Calculated properties

InGaZnO4 (P2/m), Se on O's site, Ga and Zn ordered in rows, charge +3, spin 1/2, on the O site with 1 Ga and 3 In at a mean 2.15 Å, about C1 symmetry, nucleus: In with 5 O at 2.08 to 2.25 Å and 1 Se at 2.89 Å, 2.89 Å from the atom with the most spin / HSE06 hybrid DFT (remark: this charge is never the stable one; the isotropic part lacks core polarization) / principal ¹¹⁵In hyperfine coupling constant of smallest magnitude 22.1 MHz / intermediate-magnitude principal value of the ¹¹⁵In hyperfine tensor 22.7 MHz / principal ¹¹⁵In hyperfine coupling constant of largest magnitude 30.7 MHz
SiMe3(NHSiMe3) adsorbed on α-cristobalite SiO2(101) with 4.9 Si-CH3 per nm², 0.61 intact molecules per nm² / r2SCAN+rVV10 / min. nonbonded d(H···H), adsorbate-surface 2.19 Å
monoclinic HfO₂, N in an interstitial position adjacent to a Ti substitutional on Hf (Nᵢ–Ti_Hf), charge +3, C1 symmetry, local vibrational mode: the 2nd highest of 2 / HSE06 at r2SCAN's lattice (remark: its lab check passed, but had no case like this; the structure may be metastable in r2SCAN; may lie within the host's longitudinal optical band) / harmonic frequency calculated in the 96-atom host supercell 947 cm⁻¹
hexagonal close-packed Ru, Ru-vacancy-assisted migration of Ru-site Sn, path: the lowest for long-range travel / RPBE / E_mig 2.42 eV